DFT results

crystal & space group & method & remark & energy of formation [eV/atom] \\
\hline
BaCaCuN & Cmcm & DFT (PBEsol) & - & -0.4 \\
Ir3Ni & P4/mmm & vdW-DF-cx & doubtful: it includes the strain energy of another functional's geometry & 0.0 \\